Calculations on Ca3MgNi (C2/m) with DFT (r2SCAN) yield an atomic volume of 31 Å³/atom. With DFT (r2SCAN), we obtain for Co2Sb2Y (I4/mmm) a fractional change in magnetic moment per fractional change in volume of 1.14 and a bulk modulus of 107 GPa.